β-PdCu, (210)-oriented surface by r2SCAN => surface energy 1.84 J/m2
Zn2(BO3)(OH) [P21] by r2SCAN+rVV10 => bulk modulus 36 GPa
CaGa2P2 [P63/mmc] by r2SCAN => density 3.83 g/cm³, energy above competing phases -34 meV/atom, cohesive energy 3.72 eV/atom; vs expt.: density = 3.853 g/cm³ (hexagonal, single crystal, 200 K, X-ray density)
NaBi3O4Br2 [Amm2] by r2SCAN => computed band gap 2.69 eV
Pd3AgBe2 [P4/mmm] by r2SCAN => volume 12.7 Å³/atom
Sr3CdO4 [Pm-3m] by r2SCAN+rVV10 => bulk modulus 105 GPa
Sr2Bi2O2Te3 [C2/m], (20-1)-oriented surface by r2SCAN+rVV10 => semilocal electron affinity 3.73 eV, semilocal ionisation energy 4.62 eV
Ba5PbTa36O96 [C2] by r2SCAN => energy of formation -3.13 eV/atom